r²SCAN+rVV10 gives GaNH$_3$F$_3$ in bilayer form an interlayer gap between outermost atomic planes of 1.543 angstrom. r²SCAN+rVV10 gives bilayer Mg3Si2O5(OH)4 (group 185) an interlayer gap between outermost atomic planes of 2.116 angstrom.